Compound	Space group	System	Functional	Remark	Surface energy [J/m2]
Rb2MnHgCl6	Fm-3m	(100) surface, 7.2 Å film	DFT (LDA)	not the ground state; doubtful: it includes the strain energy of another functional's geometry	0.40
Sc$_{3}$RhCo$_{2}$	P4/mmm	(101) surface, thickness t = 11.8 Å	N12	doubtful: it includes the strain energy of another functional's geometry	2.26
LiInSe$_{2}$	R$\bar{3}$m	(11$\bar{2}$0) surface, thickness t = 11.7 Å	DFT-PBEsol	-	0.48
TiTa$_{6}$Nb$_{2}$	P$\bar{3}$m1	(11$\bar{2}$0) surface, thickness t = 9.2 Å	mBEEF	doubtful: it includes the strain energy of another functional's geometry	2.28
Hf$_{2}$ZrN	Cmmm	(100) surface, thickness t = 7.2 Å	SevenNet-l3i5 (machine-learned potential)	-	0.84
Tl$_{2}$ReCl$_{2}$Br$_{4}$	C2/m	(110) surface, thickness t = 17.2 Å	DFT-r2SCAN	not the ground state	0.07
Pd$_{2}$NiTe$_{6}$	P$\bar{3}$1m	(10$\bar{1}$0) surface, thickness t = 6.0 Å	DFT-r2SCAN	-	0.59
Au4InSi	P-1	(100) surface, 13.4 Å film	DFT (LDA)	doubtful: it includes the strain energy of another functional's geometry	1.02
CrB-type SrGe	-	(001) surface, thickness t = 18.6 Å	r2SCAN+SOC	-	0.57
Ti$_{3}$AlO	Cmcm	(110) surface, thickness t = 5.8 Å	r2SCAN+D3(BJ)	-	2.53
IrAl3	Pnma	(100) surface, 10.6 Å film	DFT-PBEsol	-	2.14
Na$_{3}$Ba$_{3}$AsSb$_{2}$	P$\bar{6}$2m	(10$\bar{1}$0) surface, thickness t = 7.2 Å	DFT-HSE06	-	0.61
CoAu5	P4/mmm	(110) surface, 8.1 Å film	EAM (force field)	-	1.13
RhSn$_{2}$	I4/mcm	(101) surface, thickness t = 10.6 Å	DFT (LDA)	doubtful: it includes the strain energy of another functional's geometry	1.17
CoSn4	P4/nbm	(100) surface, 12.4 Å film	SevenNet-0 (machine-learned potential)	-	0.56
Ti$_{2}$TaZn	P4/mmm	(110) surface, thickness t = 4.5 Å	DFT-PBEsol	-	2.07
NaYSSe	R3m	(11$\bar{2}$0) surface, thickness t = 8.0 Å	DFT-r2SCAN	-	0.82
TiRu$_{5}$Si$_{4}$	P4/mmm	(101) surface, thickness t = 11.5 Å	PET-MAD-S 1.6 (machine-learned potential)	-	2.65
wurtzite MnTe	-	(11$\bar{2}$0) surface, thickness t = 8.9 Å	optB86b-vdW	not the ground state; doubtful: it includes the strain energy of another functional's geometry	0.46
Ta$_{5}$Pd	P4/mmm	(110) surface, thickness t = 9.3 Å	HISS	doubtful: it includes the strain energy of another functional's geometry	2.73
Fe$_{2}$Si	P$\bar{6}$2m	(10$\bar{1}$0) surface, thickness t = 11.1 Å	DFT-HSE06	doubtful: it includes the strain energy of another functional's geometry	1.83
Hf$_{4}$MnRh$_{3}$	P4/mmm	(110) surface, thickness t = 9.1 Å	HISS	doubtful: it includes the strain energy of another functional's geometry	1.93
RuAgO4	P-1	(010) surface, 9.6 Å film	HSE12s	doubtful: it includes the strain energy of another functional's geometry	0.18
BaSnS$_{3}$	Pnma	(001) surface, thickness t = 21.8 Å	MS0	doubtful: it includes the strain energy of another functional's geometry	0.58